{"compound": "interstitial H in non-crystalline In-Zn oxide of metal ratio In:Zn = 1:1", "system": "sample #1 (162 atoms), Fermi level at the CBM, relative to ½H2", "method": "r2SCAN", "remark": "a learned potential made the glass; the activation energy is too high, to judge by measurements", "combined formation (lowest) and long-range migration energy, E_f + E_b, in the +1 charge state [eV]": -0.22}
{"compound": "interstitial H in amorphous SnO2", "system": "156-atom sample no. 1, Fermi level at the conduction band minimum, against ½H2", "method": "DD-PBE0", "remark": "a learned potential made the glass; the activation energy is too high, to judge by measurements on In-Ga-Zn oxides", "combined formation (lowest) and long-range migration energy, E_f + E_b, in the +1 charge state [eV]": -0.11}
{"compound": "interstitial H in non-crystalline In-Ge oxide of metal ratio In:Ge = 5:1", "system": "sample #3 (155 atoms), Fermi level at the CBM, relative to ½H2", "method": "HISS", "remark": "a learned potential made the glass; the activation energy is too high, to judge by measurements on In-Ga-Zn oxides", "combined formation (lowest) and long-range migration energy, E_f + E_b, in the +1 charge state [eV]": 0.37}
{"compound": "interstitial H in amorphous In-Zn oxide (In:Zn = 2:1)", "system": "168-atom sample no. 4, Fermi level at the conduction band minimum, against ½H2", "method": "HSE06 (relaxed in HSE06)", "remark": "a learned potential made the glass; the activation energy is too high, to judge by measurements", "combined formation (lowest) and long-range migration energy, E_f + E_b, in the +1 charge state [eV]": -0.39}